DFT results

r²SCAN gives Mg2ZrPd (No. 63) a L* of 82, an a* value of 0.00, a color parameter b* of 7 and a CIELAB chroma C* of 7.
r2SCAN+rVV10 shifted to the HSE06 gap gives InSnS2Br (No. 11) a long-wavelength index of refraction of 2.52, an ε_inf of 6.33, an index of refraction n for 589 nm light of 2.73, a long-wavelength birefringence of 0.217, an optical anisotropy Δn (589 nm) of 0.273 and a photon energy hν at the 1 per micron onset of direct absorption of 2.65 eV.
r²SCAN gives LaSc2 (No. 12) a ħω_p of 2.13 eV, a root-mean-square Fermi velocity of 1.98 ×10⁵ m/s, a ρλ of 23.7 ×10⁻¹⁶ Ω m², a plasma frequency along the direction where it is lowest of 1.68 eV, a max. plasma freq. of 2.39 eV and a product of resistivity and electron mean free path along the most favourable axis of 19.8 ×10⁻¹⁶ Ω m².
r2SCAN+rVV10 predicts that C32H28F6N8O4Zn (No. 2) has a mean Bader effective charge Q_B of Zn of 1.39 e, a mean Bader effective charge Q_B of C of 0.49 e, a mean Bader effective charge Q_B of O of -1.27 e, a mean Bader effective charge Q_B of N of -1.32 e, a mean Bader effective charge Q_B of H of 0.09 e and a mean Bader effective charge Q_B of F of -0.69 e.
r2SCAN+rVV10 predicts that Cs2Tl2Sb (C2/c) has a ħω_p of 0.27 eV, a root-mean-square Fermi velocity of 1.57 ×10⁵ m/s, a plasma frequency along the direction where it is lowest of 0.19 eV, a max. plasma freq. of 0.34 eV and a product of resistivity and electron mean free path along the most favourable axis of 787 ×10⁻¹⁶ Ω m².
r²SCAN gives V12Ga3Sn (No. 47) a bulk modulus B_0 of 135 GPa.
r²SCAN gives Mg2ZnGa3 (No. 69) a spectral width of the indefinite-permittivity range of 0.14 eV and an average interband ε₂ between 800 and 2500 nm of 23.
r²SCAN gives SrCa3Ga4 (P4/mmm) a shear modulus G of 26.1 GPa, an E-modulus of 64.2 GPa, a Poisson's ratio (μ) of 0.23, a density of 3.96 g cm⁻³, a modulus of hydrostatic compression of 39.6 GPa and a universal anisotropy index A^U of 1.2.